Computed values

cubic Hf1 Sb1 (space group P2_13), structure optimized with r2SCAN
functional: r2SCAN + spin-orbit coupling + Boltzmann transport with a constant relaxation time
remark: the same calculation in r2SCAN missed its lab check on Hall coefficients for a constant mean free path; the mean Hall coefficient's sign depends on the scattering that is assumed
ordinary RH at 295 K (low-field limit, negative if electron-like): -1.64 ×10⁻¹⁰ m³/C

tetragonal (P42/nmc) ZrO2, clamped to the polar phase's (111) plane at +1% biaxial strain, in its own lowest orientation
functional: DFT (PBEsol)
remark: not checked against measurements
short lattice constant of the pseudocubic cell: 5.084 Å
intermediate pseudocubic lattice constant: 5.085 Å
maximum pseudocubic lattice parameter: 5.209 Å

SiH4 oxidative addition at Rh(Me-amd)(CO) forming RhH(Me-amd)(SiH3)(CO) in the gas phase, Me-amd: N,N'-dimethylacetamidinate
functional: ωB97X-D3(BJ)
Rh Hirshfeld charge (first reactant): 0.21 e
internuclear distance of the reacting Si–H bond in the second reactant: 1.48 Å
Mayer bond index for the Si-H bond that reacts in the second reactant: 0.96
silicon partial charge in reactant 2 (Hirshfeld scheme): 0.29 e

gaseous Si(SiMe3)(OMe)3
functional: PBE0-D3(BJ)
permanent dipole moment: 1.07 D
energy of the highest occupied molecular orbital: -7.05 eV
calculated HOMO–LUMO gap: 6.80 eV
E_ZPVE: 630.3 kJ/mol
standard entropy S° at 298 K: 586 J/(mol K)
strongest IR band position (harmonic): 1134 cm⁻¹

InAs (indium(III) arsenide), yttrium substitutional on indium, uncharged defects, concentration 1×10^20 cm^-3
functional: r2SCAN + T-matrix and Boltzmann transport
remark: this method missed its lab check; the host's gap nearly or wholly closes in this functional
phononic thermal conductivity kph at 200 K: 19.2 W m⁻¹ K⁻¹
phononic thermal conductivity kph at 400 K: 10.6 W m⁻¹ K⁻¹
phononic thermal conductivity kph at 600 K: 7.23 W m⁻¹ K⁻¹

rutile stannic oxide, complex of a tantalum substitutional on tin and a tin vacancy, charge -3, atom: Ta with 6 O at 1.83 to 2.15 Å, part of the defect
functional: PBEsol ΔSCF on r2SCAN geometries
remark: such values missed their lab check, which had only other elements; the frozen core may make Ta's shifts 10 to 20% too large
ΔEB(Ta 4f) relative to Ta_Sn (q = +1): -2.11 eV

phosphorus substituting for copper at the (211) twin boundary in θ-CuAl2, A = 0.74 nm² per solute
functional: DFT (r2SCAN)
remark: not checked against measurements
min E_seg vs. substitutional solute in bulk CuAl2 (E_seg < 0: segregation favored): -0.21 eV

amorphous In-Ga-Zn-O (In:Ga:Zn = 1:1:4), Zn atom (neighbours O at 1.91, 1.99 and 2.06 Å; H at 1.69 Å; nearest metal Zn at 2.89 Å; 1.69 Å from the defect) at an O vacancy holding one H (charge +1; as H on metal; the missing O was bonded to 1 In and 3 Zn; nearest metals Zn at 1.7 Å, Zn at 1.9 Å, In at 2.2 Å, Zn at 2.5 Å and Ga at 3.6 Å)
functional: DFT (r2SCAN)
remark: not checked against measurements; a learned potential made the glass; without the cell's charged background, about 0.2 eV higher per unit of positive charge; with the core hole its sign may differ
ΔEB(Zn 1s, initial state) with respect to the pristine-film Zn average: 0.98 eV
initial-state Zn 1s core-level binding energy shift relative to the same atom in the defect-free structure: 1.01 eV